When an O atom (bonded to 2 In and 1 Ga; 3.31 Å from the defect) at an O vacancy (charge 0; the missing O was bonded to 3 In and 1 Ga; nearest metals In at 1.4 Å, Ga at 2.1 Å, In at 2.3 Å, In at 2.6 Å and Zn at 3.3 Å) in amorphous InGaZnO_x (In/Ga/Zn molar ratio 3/2/1) is calculated with HSE06 on r²SCAN geometries (remark: such values missed their lab check; a learned potential made the glass; it may ionize in a larger cell), the electric quadrupole coupling constant C_Q of the O-17 nucleus is 5.87 MHz. When an O atom (bonded to 3 In and 1 Zn at 2.00 to 2.46 Å) in amorphous In-Ga-Zn oxide (In:Ga:Zn = 2:1:3) (defect-free, quenched sample 1) is calculated with HSE06 on r²SCAN geometries (remark: such values missed their lab check; a learned potential made the glass), the electric quadrupole coupling constant C_Q of the O-17 nucleus is 4.43 MHz. When the reaction Hf(NMe2)4 → C8H23HfN4* + H* (by C-H scission; Hf(NMe2)4 = tetrakis(dimethylamido)hafnium) at a full inhibitor layer of acetic acid (bound by AcOH → C2H3O* + O* + ½ H2; 3.9 per nm²) on bare Mo(110) surface (1.54 nm² cell) is calculated with rev-vdW-DF2//r²SCAN+rVV10 (remark: not checked against measurements), the transition-state level, with the zero of energy at the separated reactants is 0.29 eV, the activation energy from the adsorbed state is 1.06 eV and the ΔE‡ shift of the TS level by the inhibitor (inhibited − uninhibited, best site on each) is 3.11 eV. When the Cu interstitial in 4H-SiC (P63mc) is calculated with r2SCAN, the Bader charge on Cu for defect charge state q = +1 is 0.33 e. We ran rev-vdW-DF2 on Mg in place of one Al atom 4.0 Å below the Al-terminated Al3Ta(110) surface (remark: this method missed its lab check on pure metals) and found that its Mg_Al defect formation energy with chemical potentials from solid Mg and solid Al is 0.92 eV. When the decomposition of adsorbed Mo(NH3)Cl5 to adsorbed MoCl5 and NH3 over the Mo/N-terminated (001) surface of β-Mo2N is calculated with harmonic transition-state theory on RPBE//rev-vdW-DF2 (remark: the program warned about an electronic state; only an estimate, as no saddle converged), the log10 of the reverse rate coefficient in s⁻¹ per surface site at 300 °C, for unit coverages of the reacting species is -7.5. We ran LAK on r²SCAN geometries on a Zn atom (bonded to 5 O; 3.26 Å from the defect) at an O vacancy holding one H (charge +1; as H on metal; the missing O was bonded to 1 In, 1 Ga and 2 Zn; nearest metals Ga at 2.0 Å, Zn at 2.2 Å, Zn at 2.4 Å, In at 3.0 Å and Ga at 3.1 Å) in amorphous InGaZnO4 (remark: such values missed their lab check; a learned potential made the glass) and found that its C_Q (e²qQ/h) of ⁶⁷Zn is 16.4 MHz. We ran PBEsol ΔSCF on HSE06 geometries on a Hf atom (bonded to 7 O at 2.05 to 2.37 Å; 5.8 Å into the amorphous HfO2 from the interface) in a stack of amorphous In3GaZn2O8 with an amorphous HfO2 overlayer (remark: atoms' shifts narrowly missed their lab check; one small model of the interface; the frozen core made Hf's shifts 21% too large in test molecules) and found that its Hf 4f core-electron binding energy shift (ΔCEBE), with the a-HfO2 interior average set to zero is 0.16 eV, its Hf 4f binding-energy shift in the initial-state approximation, referenced to the mean line inside the amorphous HfO2 layer is 0.17 eV and its final-state screening component of the Hf 4f XPS shift from the mean line in the bulk-like region of the amorphous HfO2 is -0.01 eV.